Crystal & Space group & System & Method & Remark & Result \\
\hline
Sr$_2$BiSbO$_6$ & R$\bar{3}$ & at 8 GPa & N12 & - & theoretical bandgap 2.52 eV \\
PdPt$_3$In$_4$ & Im$\bar{3}$m & +1.5% [110] uniaxial strain & DFT-PBEsol & - & average volume per atom 17.4 Å^3/atom \\
Sn6H16O4P2 & P-1 & - & DFT (LDA) & doubtful: it includes the strain energy of another functional's geometry & formation energy -0.31 eV per atom \\
GdNbS$_4$ & C2/c & - & DFT-PBEsol & - & average volume per atom 21.1 Å^3/atom \\
Ca$_3$Sc$_2$O$_7$ & I4/mmm & - & DFT (r2SCAN) & - & average volume per atom 13.7 Å^3/atom \\
CoI3 & C2/m & - & GLLB-SC & doubtful & directional harmonic mean hole mass ⟨1/m$_h$*⟩⁻¹ 0.757 m_0 \\
Li$_2$SiSeO$_6$ & R3 & same cell size and shape as Li$_2$SiTeO$_6$ & DFT-PBEsol & - & bulk elastic modulus 67 GPa \\
In$_3$PtAu$_2$ & P4/mmm & - & DFT-PBEsol & without LO-TO splitting & ω$_{max}$(Γ) 167 cm⁻¹ \\